Computed values

Mo_Al at the Σ5(210)[001] STGB in RuAl (CsCl structure), number of solute atoms per unit GB area = 0.84 nm⁻² by GGA-PBEsol (remark: not checked against measurements; the solute's site lies off the boundary plane) => segregation energy relative to the equivalent site in bulk RuAl (negative if bound), most stable site -0.10 eV